Calculated properties

dicalcium germanide (space group Pnma) by py-sc-fermi, on r2SCAN's energies with HSE06's band edges => log₁₀(ne/cm⁻³) at 300 K 19.7, depth of the electron chemical potential below the bottom of the conduction band at 300 K -0.11 eV, log10 of the dissolved donor concentration in cm⁻³ 19.7
chalcopyrite magnesium germanium diarsenide by py-sc-fermi, on r2SCAN's energies with HSE06's band edges (remark: or less) => log₁₀(ne/cm⁻³) at 300 K 5.2
K2LiInAs2 (potassium lithium indium arsenide) (space group Cmce) by py-sc-fermi, on r2SCAN+rVV10's energies with HSE06's band edges (remark: perhaps far too low) => log₁₀(ne/cm⁻³) at 300 K 0.60
TiSn4O10 (titanium tin oxide) (space group P-1) by py-sc-fermi, on r2SCAN's energies with HSE06's band edges => log₁₀(ne/cm⁻³) at 300 K 12.9, depth of the electron chemical potential below the bottom of the conduction band at 300 K 0.42 eV